crystal & space group & functional & workfunction [eV] & lab value \\
\hline
(011)-oriented RuLa3Ge3 surface & Cmcm & r2SCAN & 2.71 & - \\
(11-20)-oriented WC-type MoC surface & - & r2SCAN & 4.21 & MoC (phase not stated): work function 3.8 eV \\